Calculated properties

When HfO$_2$:Ce (Pca2₁, Ce on 6.25% of cation sites) (biaxially strained (+3%) (111) film, single Hf$_{30}$Ce$_2$O$_{64}$ SQS, coherent polarization reversal, O-crossing path through Pbcm (cation planes traversed)) is calculated with HSE06 on r2SCAN+rVV10 geometries, the calculated energy gap (at the transition state) is 3.7 eV.

We ran PBE0-D3(BJ)//ωB97X-D3(BJ) on the gas-phase ion-pair formation e⁻ + (COF)2 → FCO⁺ + FCO⁻ (much stretched) + e⁻ (parent molecule: oxalyl fluoride) (remark: not checked against measurements) and found that its thermodynamic energy threshold E$_{thr}$ at 0 K is 10.98 eV.

When isolated gallium atom on a free-standing hexagonal BN monolayer with a quadruple vacancy, formed by removing one B atom and the three atoms bonded to it is calculated with r2SCAN+rVV10 (remark: not checked against measurements; the top is a crossing of two electronic states), the penetration barrier through the sheet from the landing site is 2.55 eV.

When the threading edge (a-type) dislocation in AlN (#186) (Burgers vector 1/3⟨11-20⟩, line along [0001], glide plane (1-100), core structure: 5/7 ring, dipole array with cores 18 Å apart) is calculated with HSE06 on r2SCAN geometries (remark: not checked against measurements), the dislocation line energy (core + elastic) is 2.931 eV/Å.

We ran RPBE on hcp-Ru STGB (11$\bar{2}$2)[1$\bar{1}$00] with P solute (0.95 nm² per solute atom) (remark: only its sign in r2SCAN was checked against measurements) and found that its effect of solute on work of separation, per solute atom, Rice-Wang (positive = cohesion-enhancing, negative = embrittling), without solute rearrangement to other surface sites is -2.05 eV.

When neutral aqueous hydrolysis of In(OH)$_2$(H$_2$O)–PH$_2$ (a cluster mimicking InP) at the In–P bond (4 extra explicit H2O, pure water, hydrolysis reaction) is calculated with B3LYP-D4/C-PCM (remark: this method missed its lab check; rough, as its top isn't a saddle; the metal has fewer neighbors than in many solids, so may react far more easily than its film; the metal may hold too few waters; ωB97M-V's barriers on metals are below measured ones), the Gibbs energy change at 25 °C on going from the structure at the foot of the ωB97M-V barrier to the one at its top is 111.4 kJ/mol.

We ran transition-state theory on r2SCAN+rVV10 (no better than guessing on published processes) on the initial uptake of HfCl4 after the inhibitor butylphosphonic acid (100 Pa; a full layer wherever it stays) on pristine Cu(111) against hydroxylated m-ZrO$_2$($\bar{1}$11) carrying 4.5 μ-OH per nm² (precursor partial pressure 10 Pa) (remark: this method missed its lab check on sticking probabilities; first steps on ideal surfaces, not a film's selectivity; the limits are for a further step that takes 1 s or no time; this approach missed its lab check on selectivity; uptake on Cu(111) is rough; uptake on ZrO2 is rough) and found that its lower bound on the orders of magnitude by which uptake is faster on Cu(111) than on ZrO$_2$ at 150 °C is -15.8, its lower bound on the orders of magnitude by which uptake is faster on Cu(111) than on ZrO$_2$ at 250 °C is -10.2, its lower bound on the orders of magnitude by which uptake is faster on Cu(111) than on ZrO$_2$ at 350 °C is -10.7, its upper end of the range of log10(rate on Cu(111) / rate on ZrO$_2$) for uptake at 150 °C is -2.5, its upper end of the range of log10(rate on Cu(111) / rate on ZrO$_2$) for uptake at 250 °C is -2.1 and its upper end of the range of log10(rate on Cu(111) / rate on ZrO$_2$) for uptake at 350 °C is -1.8.

When a single gas-phase pair of neutral C and Rh atoms (lowest-lying state found, classical elastic scattering, repulsive part of the interaction, vs. relative kinetic energy) is calculated with scalar-relativistic CCSD(T) (remark: not checked against measurements), the momentum-transfer cross section at 100 eV is 2.28 Å², the momentum-transfer cross section at 300 eV is 1.43 Å², the momentum-transfer cross section at 1000 eV is 0.695 Å² and the momentum-transfer cross section at 3000 eV is 0.306 Å².